Simulation summary

Crystal  Symmetry  Case  Method  Remark  Result
TiMnRuAl  F-43m, cubic  Zn_Mn center, on 1 of 8 sublattice sites  PBEsol+DMFT  -  max. long-lived d moment (PM state) 2.839 μ_B; largest unscreened (instantaneous) d-shell local moment 3.152 μ_B
Nb₆WPt  I4/mmm, tetragonal  Nb_Pt (q = 0) center, 32-site supercell  MVS  -  DOS within ~0.4 eV of EF 0.782 states/eV per atom
Pt3SSe3Te2  P1  -  PBEsol  -  unit cell dimension a 3.826 Å; cell length b 4.981 Å; c 10.11 Å
Ru₂ZnAl₃  P4/mmm, tetragonal  -  PBEsol  without LO-TO splitting  maximum zone-center phonon frequency (no LO-TO splitting) 428 cm-1
SrSeO₄(001) surface  I4₁/a, tetragonal  d_slab = 9.1 Å  HSE03  -  CBM depth below vacuum 2.78 eV
RuNi₄  I4/m, tetragonal  Cᵢ (q = 0) center, 30-atom cell, Ru-rich growth conditions  PBEsol  -  E_f 0.70 eV
NaHf₂VF₁₁  C2/m, monoclinic  Cl_F center (site 1 of 5), on 1 of 22 sublattice sites  PBEsol  doubtful: two programs disagree under PBEsol  substitutional energy 2.94 eV
Y2CoAg  P4/mmm  -  MACE-MPA-0 (machine-learned potential)  -  volume 21.8 Å^3/atom
AuNi₅Se₈  F-43m, cubic  V_Se (q = 0) center (next to 1 Au and 3 Ni), relative to the pure elements, supercell of 28 atoms  HSE06  doubtful: it includes the strain energy of another functional's geometry  E_f 0.51 eV
SrHfV2O8  P-3m1  neutral V interstitial, 36-atom cell  PBEsol+DMFT  -  max. long-lived d moment (PM state) 1.917 μ_B; largest unscreened (instantaneous) d-shell local moment 2.122 μ_B
CaPd₄Bi₂  P4₂/mnm, tetragonal  Sr_Ca center, on 1 of 4 sublattice sites  r2SCAN  -  unit cell dimension a 8.182 Å; c 4.371 Å; ⟨dNN⟩ (dopant site, 18-fold coordination) 3.565 Å; ΔV/V (per-atom volumes) 0.771 %
Au₂Ag₆Sb(010) surface  Immm, orthorhombic  d_slab = 13.0 Å  HISS  -  DOS within ~0.2 eV of EF 0.271 states/eV per atom
Sc3Co2Zn3  P-62m  -  r2SCAN+rVV10  -  DOS within ~0.4 eV of EF 0.776 states/eV per atom
La₃AlO  Pm-3m, cubic  -  MS0  -  calculated band gap 0.00 eV
MgYCu₂  Fm-3m, cubic  -  PBEsol  -  Hill-averaged shear modulus GH 24.96 GPa; Young's modulus E in the Hill approximation 67.65 GPa; elastic stiffness c11 110.5 GPa; elastic stiffness c12 61.54 GPa; elastic stiffness c44 25.29 GPa; isotropic Poisson ratio (VRH) 0.355
Cd8O2Se5S  P1  -  SevenNet-l3i5+D3(BJ) (machine-learned potential)  -  transverse wave speed cT in a polycrystalline solid 1.442 km s⁻¹; Debye temperature from elastic constants 167.1 K